First-principles data

| Crystal | Space group | Case | measured | Theory | Remark | Result |
|---|---|---|---|---|---|---|
| lanthanum yttrium aluminum oxide LaYAl2O6 | #123 | biaxial ε_∥ = +1.5%, (001) plane | - | GGA-PBE | - | E(ε) − E(0) 5.443 meV/atom; average in-plane stress (tensile positive) 5.447 GPa |
| SbI3 | - | sheet | - | HSE | - | CBM depth below vacuum 3.94 eV |
| PbSnSe2Te | - | 2D form | - | HSE | doubtful | work function Φ 5.50 eV |
| SnGe2Se3 | #164 | biaxial ε_∥ = +1%, (0001) plane | - | MACE-MPA-0 (machine-learned potential) | - | E(ε) − E(0) 0.951 meV/atom; average in-plane stress (tensile positive) 0.632 GPa |
| barium calcium hafnium oxide BaCaHf2O6 | #123 | - | - | PBE0@PBE | - | calculated band-gap energy 6.11 eV |
| intermetallic CoPd | #166 | biaxial ε_∥ = -1.5%, (10-10) plane | - | MACE-MPA-0 (machine-learned potential) | - | average volume per atom 13.2 Å³ per atom |
| scandium gallium aluminum oxide ScGa2AlO6 | #146 | -1.2% uniaxial strain parallel to [0001] | - | GGA-PBEsol | - | average volume per atom 9.8 Å³ per atom |
| wurtzite lithium fluoride | #186 | biaxial ε_∥ = +2%, (0001) plane | - | GGA-PBEsol | - | perpendicular strain ε_⊥ along the (0001) normal -3.422 % |
| tantalum niobium carbide TaNb3C4 | #65 | biaxial ε_∥ = -1%, (001) plane | - | GGA-PBE | - | lattice parameter along the a axis 6.273 Å; lattice parameter b 8.877 Å; length of lattice vector c 3.188 Å; crystal density 9.498 g/cm^3; average nearest-neighbor distance 2.217 Å; min. C–1NN distance 2.211 Å |
| thallium cerium fluoride Tl3CeF6 | #225 | - | - | WC | - | magnetic moment per atom 0.07 μ_B/atom |
| WTeMo2O12 | #75 | biaxial ε_∥ = -0.75%, (100) plane | - | GLLB-SC | doubtful | effective mass of electrons 0.37 mₑ |
| niobium tungsten oxide Nb3WO8 | #71 | - | - | MS2 | - | density of states within about 0.4 eV of the Fermi energy 0.441 states/eV per atom |
| GeSSe | - | 2D form | - | HSE | - | calculated band-gap energy 0.66 eV |
| alpha-germanium | - | - | transverse speed of sound = 3.2 km/s (cubic), Debye temperature = 374 K | MACE-MPA-0 (machine-learned potential) | - | transverse sound velocity v_t of the polycrystalline aggregate 2.867 km s⁻¹; Debye temperature derived from elastic moduli 331.7 K |
| yttrium scandium nitride YSc2N3 | #164 | biaxial ε_∥ = -1.5%, (0001) plane | - | GGA-PBEsol | - | average volume per atom 11.9 Å³ per atom |
| titanium niobium oxide TiNb3O8 | #71 | 16 GPa | - | GGA-PBE | - | density of states within about 0.4 eV of the Fermi energy 0.398 states/eV per atom |